formula & space group & system & theory & remark & result \\
\hline
reaction Ru(PhEt)(chd)* → Ru(cyclo[CH2CHCHCHCHCH])(PhEt)* + H* on Ru(10-15) precovered with 5.9 O per nm² & - & 1.69 nm² cell, PhEt: ethylbenzene, chd: 1,3-cyclohexadiene & harmonic transition-state theory on RPBE//rev-vdW-DF2 & a bond is so stretched that an adsorbate may be little more than its pieces; the layer rearranges into a higher form than its reference, and a lower one may exist; the search may have missed a lower arrangement of the layer; may be too fast, as any rise to the separated fragments isn't counted; the reactant is unbound in this method, so this means little & decadic logarithm of the forward rate coefficient in s⁻¹ at 200 °C 13.0; decadic logarithm of the forward rate coefficient in s⁻¹ at 300 °C 13.1; decadic logarithm of the forward rate coefficient in s⁻¹ at 400 °C 13.1 \\
amorphous Ga-Zn oxide (Ga:Zn = 1:2) & - & O atom (bonded to 1 Ga and 2 Zn; 3.36 Å from the defect) at an O vacancy (charge +2; the missing O was bonded to 1 Ga and 3 Zn; nearest metals Ga at 2.1 Å, Zn at 2.3 Å, Zn at 2.4 Å, Zn at 2.5 Å and Zn at 3.2 Å) & LAK on r2SCAN geometries & such values missed their lab check; a learned potential made the glass & electric quadrupole coupling constant C_Q of the O-17 nucleus 4.35 MHz \\
α-Ga$_2$O$_3$:F (R-3c) with F_O on 4.17% of O sites, 2.6×10²¹ cm⁻³ & - & periodically repeated neutral dopants, lattice constants fixed at the undoped r2SCAN values, no SOC & HSE06 on r2SCAN geometries & not checked against measurements & VBM energy of the doped crystal relative to the pristine VBM, after alignment at the host cores -0.084 eV; unfolded weight at the valence band edge E$_v$ 91 %; proportion of the VBM wavefunction residing on F 0.2 %; CBM shift upon doping, with host-core alignment -0.415 eV; conduction-band-edge spectral weight after doping 99 %; fluorine character of the conduction band edge 1.1 % \\
monoclinic HfO$_2$ & P2$_1$/c, No. 14 & pair made of a Sn-on-Hf substitution and a Ta-on-Hf substitution ($\mathrm{Sn_{Hf}}$–$\mathrm{Ta_{Hf}}$), total magnetization (μB): 0 for q = +1, 1 for q = 0, metastable minimum for q = 0 & r²SCAN & one charge is never the lowest (negative U); such energies were too low in their lab check & vertical emission energy for radiative capture of an electron by the defect in charge state +1 0.11 eV; vertical photoionization energy for electron emission from charge state 0 1.96 eV \\
CdTe & F-43m & interstitial Cu at the Cd core of the 30° Shockley partial, Burgers vector 1/6⟨112⟩, line along ⟨110⟩, glide plane (111), core structure: glide set, unreconstructed, one defect per 18.5 Å of line & r²SCAN & not checked against measurements; includes the potential of a charged line, which depends on the cell & (+1/-1) transition level above the bulk valence band maximum for the defect at the dislocation core 0.85 eV \\
O1 Zn1 & - & pair made of an Ag-on-Zn substitution and an Al-on-Zn substitution ($\mathrm{Ag_{Zn}}$–$\mathrm{Al_{Zn}}$), charge 0, C1 symmetry, local vibrational mode: the highest of 8, mainly a stretch of O-Al & PBEsol at r2SCAN's lattice & its lab check passed, but had no case like this & wave number within the harmonic approximation 742 cm-1 \\
amorphous In2O3 & - & O atom (neighbours In at 2.04 Å (which has 4 O), In at 2.07 Å (5 O), In at 2.13 Å (5 O); 2.83 Å from the defect) at an O vacancy (charge +2; the missing O was bonded to 3 In; nearest metals In at 2.3 Å, In at 2.4 Å, In at 3.3 Å, In at 3.4 Å and In at 4.0 Å) & LAK on r2SCAN geometries & such values missed their lab check; a learned potential made the glass; includes a lasting rearrangement of the glass & electric quadrupole coupling constant C_Q of the O-17 nucleus 4.42 MHz; quadrupolar asymmetry parameter η$_Q$ 0.75 \\
self-supported h-BN sheet one atomic layer thick & - & recoil ejection of N from the surface, N on top of the slab, bound to the surface by 3 N-B bonds, kicked 50° off the outward normal along a random unobstructed azimuth, 4.06 nm² lateral cell, 0 K & r2SCAN+rVV10 on r2SCAN geometries & not checked against measurements & ΔE for removal of neutral N to infinity (all atoms frozen) 13.24 eV \\
amorphous indium gallium oxide with an atomic In:Ga ratio of 1:5 & - & O atom (bonded to 1 In and 2 Ga; 2.92 Å from the defect) at an O vacancy with one H 4.1 Å away (charge +1; as H on metal; the missing O was bonded to 3 Ga; the metals nearest to the vacant site are Ga at 2.2 Å, Ga at 2.6 Å, Ga at 2.9 Å, Ga at 3.1 Å and Ga at 3.1 Å) & HSE06 on r2SCAN geometries & such values missed their lab check; a learned potential made the glass & electric quadrupole coupling constant C_Q of the O-17 nucleus 5.78 MHz \\
Si & Fd-3m, No. 227 & Ga_Si at the 60° perfect dislocation, Burgers vector 1/2⟨110⟩, line along ⟨110⟩, glide plane (111), core structure: glide set, with a 5/7 ring and its core atoms paired along the line, one defect per 15.4 Å of line & r²SCAN & - & nearest-neighbour distance of Ga in the bulk, charge state -1 2.38 Å; Löwdin charge of Ga in the bulk, charge state -1 -0.26 e \\
S1 Zn1 & F-43m, No. 216 & under uniaxial tension along [100], all other stress components relaxed & GGA-PBEsol & past the first instability in r2SCAN & Cauchy stress at 32.5% tensile strain 24.9 GPa; Cauchy stress at 35% tensile strain 26.3 GPa; Cauchy stress at 37.5% tensile strain 27.6 GPa; Cauchy stress at 40% tensile strain 28.6 GPa; Cauchy stress at 42.5% tensile strain 29.4 GPa; Cauchy stress at 45% tensile strain 30.0 GPa \\
Pca2_1 ZrO$_2$:Sc with 6.25% Sc on the cation sublattice and 1.56% compensating plus 3.12% uncompensated V_O on the O sublattice & - & unstressed, one Zr$_{30}$Sc$_2$O$_{61}$ SQS, +P to −P along the lowest unconstrained path located, 32 f.u. switched & r2SCAN+rVV10 & the saddle is unconfirmed & cell volume per cation at the saddle point 33.64 Å^3; calculated band gap (at the transition state) 1.41 eV \\
θ-Al$_2$O$_3$ & C2/m, No. 12 & pair made of a H interstitial and a H interstitial ($\mathrm{H_{i}}$–$\mathrm{H_{i}}$), charge -1, spin 1/2, about C1 symmetry, nucleus: O with 3 Al at 1.76 to 1.83 Å, 2.53 Å from the atom with the most spin & DD-PBE0 on HSE06 geometries & this charge is never the stable one & isotropic hyperfine interaction with the oxygen-17 nucleus -31.1 MHz; ¹⁷O anisotropic hfi parameter (A∥ − a)/2 -6.38 MHz; ¹⁷O nuclear quadrupole coupling e²Qq/h 3.63 MHz; spin density integrated over the atom's Voronoi cell 0.037 electrons \\
Si–Si bond oxidation by H$_2$O$_2$ in the presence of HCl in water (SiH$_2$F-SiH$_3$ cluster model of Si) & - & 3 additional explicit water molecules, 1 M preassociated etchant, single-step oxidation & PBE0-D3(BJ)/SMD//B3LYP-D4 & this method missed its lab check & Δ‡G at 25 °C (greatest increase from the reactants or any preceding local minimum) 84.6 kJ mol⁻¹; log10 k (Eyring, per bond, k in s⁻¹, 25 °C, 1 M preassociated etchant) -2.0 \\
cristobalite (α) SiO$_2$(101) holding 4.9 OCH$_3$ per nm² & - & recoil ejection of SiO(CH3) from the surface, SiO(CH$_3$) launched as a whole along the outward normal, its Si having 3 bonds to surface O and lying 3.33 Å below the outermost atom, 1.63 nm² surface cell, T = 0 K & RPBE on r2SCAN geometries & not checked against measurements & energy to remove a neutral SiO(CH$_3$) fragment to infinity without any relaxation 14.38 eV \\
the gas-phase ligand exchange Al(CH3)2Cl + Si(CH3)3(N(CH3)2) → Al(N(CH3)2)(CH3)2 + SiCl(CH3)3 & - & - & transition-state theory with Eckart tunneling on r2SCAN-D4//ωB97X-D3(BJ) & not checked against measurements & log10 k$_{HPL}$ at 100 °C (k in cm³/molecule/s) -22.1; log10 k$_{HPL}$ at 200 °C (k in cm³/molecule/s) -21.0; log10 k$_{HPL}$ at 300 °C (k in cm³/molecule/s) -20.2; log10 k$_{HPL}$ at 400 °C (k in cm³/molecule/s) -19.7 \\
a-InGaZnO$_4$ at a low density of 5.53 g/cm³ & - & O vacancy with one H 2.6 Å away (charge 0; as H on metal; the missing O was bonded to 1 Ga and 3 Zn; the metals nearest to the vacant site are Ga at 2.0 Å, Zn at 2.3 Å, Zn at 2.6 Å, Zn at 2.8 Å and Zn at 3.3 Å) & r²SCAN & not checked against measurements; a learned potential made the glass; the structure isn't a minimum in HSE06; it may ionize in a larger cell; this form is never the stable one in HSE06 & RMS field spread σ$_B$ of the whole In, Ga and H EPR hyperfine pattern about its center of gravity 66.3 mT; rms width of the whole ESR spectrum from In, Ga and H hyperfine coupling with the dominant nucleus omitted 35.8 mT; PR_spin (fraction of cell, ≈170 atoms) 0.069 \\
(001) silicon with Hf$_{0.5}$Zr$_{0.5}$O$_2$ over an interlayer of SiO$_2$ & - & O atom (bonded to 3 Zr at 2.06 to 2.35 Å; 2.5 Å from the defect's centre; 3.8 Å into the amorphous Hf0.5Zr0.5O2 from the SiO2/Hf0.5Zr0.5O2 interface nearest the channel's lower face) at an O vacancy (charge +2; 2.8 Å into the amorphous Hf0.5Zr0.5O2 from the SiO2/Hf0.5Zr0.5O2 interface nearest the channel's lower face) in a stack & PBEsol ΔSCF on HSE06 geometries & atoms' shifts narrowly missed their lab check; one small model of the interface; atoms move off their sites; the defect has rebonded away from its first site; a final state kept from drawing electrons into an empty level; includes this model's interface dipole & O 1s binding energy shift with respect to the average peak position within the amorphous SiO$_2$ on top of the channel without the defect -1.42 eV; initial-state (ground-state) contribution to the O 1s CLS vs. the mean line in defect-free amorphous SiO$_2$ on the upper face of the channel 0.13 eV; final-state (screening) part of the O 1s shift relative to the mean line inside the amorphous SiO$_2$ on the channel's upper face without the defect -1.55 eV \\
SiH2Cl adsorbed on Si-terminated CoSi2(111) precovered with 3.6 CO per nm² & - & 1.12 nm² cell & r2SCAN+rVV10//rev-vdW-DF2 & the same calculation in rev-vdW-DF2 missed its lab check on clean surfaces & formation energy taking SiH$_4$(g), HCl(g) and H$_2$(g) as reference states -1.56 eV; ΔE$_{ads}$ relative to the clean surface (positive = weaker adsorption) 0.33 eV \\
Hf1 O4 Zr1 & Pc, No. 7 & pair made of a F-on-O substitution and a H interstitial ($\mathrm{F_{O}}$–$\mathrm{H_{i}}$), O position, neighbour shell 1 Hf + 2 Zr averaging 2.11 Å, spin moment 1 μB at q = +1, 0 μB at q = 0, metastable at q = +1 & DD-r2SCAN & one charge is never the lowest (negative U) & mass-weighted atomic displacement between the relaxed +1 and 0 charge states 3.49 amu^½ Å; maximum ionic displacement between the +1 and 0 charge states 0.55 Å \\
rutile (TiO$_2$) & - & Y-on-Ti substitution ($\mathrm{Y_{Ti}}$), N↑ − N↓ equivalent to 1 μB at q = 0 and 0 μB at q = -1 & HISS & depends on the cell's size; such values missed their lab check & effective vibrational energy ħΩ of the charge 0 state along the 0/-1 configuration coordinate 38 meV; lattice relaxation energy in charge state -1, starting from the relaxed structure of charge state 0 1.59 eV; Huang–Rhys factor S for relaxation in charge state -1 from the geometry of charge state 0 35; effective vibrational energy ħΩ of the charge -1 state along the 0/-1 configuration coordinate 41 meV; luminescence band width at 0 K for capture of an electron by the defect with charge 0 0.62 eV \\
adsorbed CH$_3$ on the Si-terminated (111) surface of C54-phase TiSi$_2$ at a C$_6$H$_6$ precoverage of 1.7 nm⁻² & - & simulation cell of 1.82 nm² in the surface plane & rev-vdW-DF2 & this method missed its lab check on clean surfaces; the clean surface's cell may differ in width & ΔE$_{ads}$ relative to the clean surface (positive = weaker adsorption) 0.02 eV \\
amorphous InGaZnO_x (In/Ga/Zn molar ratio 3/2/1) & - & O atom (bonded to 2 In, 1 Ga and 1 Zn; 3.35 Å from the defect) at an O vacancy holding one H (charge -1; as H on metal; the missing O was bonded to 2 In, 1 Ga and 1 Zn; nearest metals Ga at 1.9 Å, Zn at 2.1 Å, In at 2.2 Å, In at 2.4 Å and In at 3.6 Å) & HSE06 on r2SCAN geometries & such values missed their lab check; a learned potential made the glass; it may ionize in a larger cell; metals trap two of the electrons, and in HSE06 such forms are almost never as stable as charge +1 & electric quadrupole coupling constant C_Q of the O-17 nucleus 1.69 MHz \\
bare rutile GeO2(110) & - & ordered monolayer of the sulfonic acid C8H18O3S (R-SO3H → RSO3* + H*, R = octyl, H* on a surface anion), 4.2 molecules per nm², 3 per cell & rev-vdW-DF2 & this kind of calculation missed its lab check; sensitive to the slab's thickness; not every molecule is bonded to the surface & film thickness from the topmost atom of the uncoated substrate to the topmost atom of the monolayer, ignoring hydrogen 9.9 Å \\